First-principles data

Compound & Space group & System & Theory & Remark & Result \\
\hline
gaseous Co(acac)(C2H4) & - & name: (acetylacetonato)(ethylene)cobalt & binary-encounter-Bethe (BEB) theory on G0W0 levels//ωB97X-D3(BJ) & not checked against measurements & total EI cross section (50 eV) 23.5 Å²; total EI cross section (70 eV) 25.4 Å²; total EI cross section (100 eV) 25.4 Å²; total EI cross section (200 eV) 21.3 Å²; total EI cross section (500 eV) 13.2 Å²; total EI cross section (1000 eV) 8.19 Å² \\
AlN & - & complex formed by a Si-for-Al substitution and a Sc-for-Al substitution (SiAl–ScAl), net charge -1 e & r2SCAN & - & Bader atomic charge at a single Al site (distance to defect centre: 3.3 Å) 2.40 e; Bader atomic charge at a single N site (distance to defect centre: 3.3 Å) -2.31 e; mean Bader charge per atom for 2 Al atoms lying 3.4 Å from the defect center 2.40 e; Bader atomic charge at a single N site (distance to defect centre: 3.4 Å) -2.40 e; Bader atomic charge at a single N site (distance to defect centre: 3.5 Å) -2.30 e; Bader atomic charge at a single Al site (distance to defect centre: 3.9 Å) 2.40 e \\
diamond cubic Si & Fd-3m & Pt on Si's site next to interstitial O, net spin 0 μB at charge 0 and 1 μB at charge -1 & DD-r2SCAN & such values missed their lab check & Franck–Condon relaxation energy in charge state 0 after a vertical transition from charge state -1 0.11 eV; electron–phonon coupling strength (Huang–Rhys factor) in charge state 0, from the geometry of charge state -1 5.6; ħΩ (charge 0, 0/-1 configuration coordinate) 20 meV; Franck–Condon relaxation energy in charge state -1 after a vertical transition from charge state 0 0.11 eV; electron–phonon coupling strength (Huang–Rhys factor) in charge state -1, from the geometry of charge state 0 5.5; ħΩ (charge -1, 0/-1 configuration coordinate) 20 meV \\
CH2CHCH(ads) on NiAl(100) with Al termination & - & - & RPBE//rev-vdW-DF2 & the same calculation in rev-vdW-DF2 missed its lab check & E_f (vs. CH4(g), H2(g)) 2.80 eV \\
amorphous Ga2O3 & - & O atom (bonded to 3 Ga; 3.17 Å from the defect) at an O vacancy (charge +2; the missing O was bonded to 3 Ga; nearest metals Ga at 2.4 Å, Ga at 2.7 Å, Ga at 2.8 Å, Ga at 3.0 Å and Ga at 3.0 Å) & r2SCAN & not checked against measurements; a learned potential made the glass; without the cell's charged background, about 0.2 eV higher per unit of positive charge; with the core hole its sign may differ & O 1s binding energy shift in the initial-state approximation, relative to the O mean in the pristine film -0.14 eV; initial-state O 1s core-level binding energy shift relative to the same atom in the defect-free structure 0.12 eV \\
Rh(cod)Cp adsorbed on Rh(100) & - & cod: 1,5-cyclooctadiene & detailed balance with unit sticking on optB88-vdW//rev-vdW-DF2 & the same calculation in rev-vdW-DF2 missed its lab check on binding energies & log10(kd/s⁻¹) for desorption at 200 °C -3.2; log10(kd/s⁻¹) for desorption at 300 °C 0.4; log10(kd/s⁻¹) for desorption at 400 °C 2.9 \\
the reaction N(CH3)3* → CH3N(CH2)CH3* + H* on Al/Cu-terminated η2-CuAl(001) (axes b < c < a) & - & - & r2SCAN+rVV10//rev-vdW-DF2 & the same calculation in rev-vdW-DF2 missed its lab check & activation energy from the adsorbed reactant 1.61 eV; transition-state energy relative to the gas-phase reactant 0.23 eV \\
amorphous ZrO2 on amorphous Al2O3 & - & Zr atom (bonded to 7 O at 2.08 to 2.23 Å; 2.2 Å from the defect's centre; 4.0 Å into the amorphous ZrO2 from the interface) at an O vacancy (charge +2; 4.1 Å into the amorphous ZrO2 from the interface) in a stack & HSE06 & one small model of the interface; includes a wider rearrangement of the stack & ground-state IAO charge of Zr 1.63 e \\
metal-ferroelectric-metal stack of (111)-oriented Pca2_1 Hf0.5Zr0.5O2 and Pt(111) electrodes at zero bias & - & 6 cation planes thick, ordered alloy, fcc Pt strained to fit the film, abrupt single-domain model, polarization counted from cubic fluorite, with 1 O added for each outermost cation at its top interface & RPBE on r2SCAN+rVV10 geometries & not checked against measurements; an electrode reconstructed; such voltages were far off in lab checks, mostly with the wrong sign & Vbi at D = 0 (top electron barrier minus bottom) 0.62 V \\
B-Nb2O5 & - & interstitial N atom (N(i)) & G0W0@r2SCAN + r2SCAN relaxation energies & a lower state may be missing; the host's gap is unsure; not converged with the cell's size; not checked against measurements & acceptor level (0/−) above Ev 2.87 eV \\
ZnInGaO4 & R3m & Er on Zn's site, ordered model, charge +1, no free-carrier scattering, 1e20 defects/cm³ & r2SCAN + T-matrix and Boltzmann transport & this method missed its lab check on dopants that give free carriers; the defect's scattering is probably a little low; the real, disordered material conducts heat much less well & phonon thermal conductivity parallel to the c-axis at room temperature 13.3 W/(m K) \\
NbSi2 & P6222 & Cr on Nb's site & optB86b-vdW on r2SCAN geometries & - & μ(Cr) 0 Bohr magnetons \\
amorphous SiO2 surface model (OH coverage = 4.1 nm⁻²) & - & gain peak (mostly the O-H stretch of hydrogen-bonded OH bonded to Si) in the infrared difference spectrum (after less before, reacting groups only, field normal to the surface, 20 cm-1 line width) of the step O-H* + O-Si(nPr)Cl2* → (O)2Si(nPr)Cl* + HCl (earlier: Si(nPr)Cl3 binds at O-H and loses Cl as HCl), 1.5 nm² supercell & r2SCAN+rVV10 & not checked against measurements; one small patch, and a learned potential made the glass; the product may have lower forms & infrared intensity per cell of a single line as high as the gain peak 5.7 km/mol \\
amorphous gallium-zinc oxide (5:1 Ga:Zn) & - & O atom (of those within 4 Å) whose 1s level changes most at an O vacancy holding one H (charge +1) & r2SCAN & such values missed their lab check; a learned potential made the glass; some sites include a lasting rearrangement of the glass & 24-site mean of the magnitude of C_Q = eQV_zz/h for O-17 5.08 MHz; smallest absolute ¹⁷O quadrupole coupling constant C_Q among 24 sites 2.93 MHz; largest absolute ¹⁷O NQCC (C_Q) of 24 oxygen sites 6.79 MHz; ¹⁷O C_Q magnitude std. dev. (1σ, 24 sites) 0.93 MHz; average magnitude of C_Q = e²qQ/h for ¹⁷O over the 9 sites with a bonding environment of 2 Ga and 1 Zn 5.07 MHz; size of the quadrupole coupling C_Q of ¹⁷O, mean over the 12 sites where it's bonded to 3 Ga 5.32 MHz \\
organosilicate glass (SiCOH) with CH2 as a quarter of its bridges (modelled as Si32C16O48H32) & - & reaction Si-C + H2S → Si-SH + H-C of one molecule with one Si-C bond, at one 1.9 Å bond picked for a low product, with the attacked Si bonded to 1 O and 3 C, and the leaving C to 2 H and 2 Si at angles of 108°, 109° and 117° to the bond & r2SCAN+rVV10 & not checked against measurements; the glass is a bond-switching model & energy of the pre-reaction complex relative to the gas-phase molecule and the bare glass -0.14 eV \\
ion-pair production in the gas phase (e + WHCl5 → WHCl4⁺ + Cl⁻ + e) & - & - & CCSD(T)//ωB97X-D3(BJ) & not checked against measurements & minimum energy thermochemically required for the reaction at 0 K 6.80 eV \\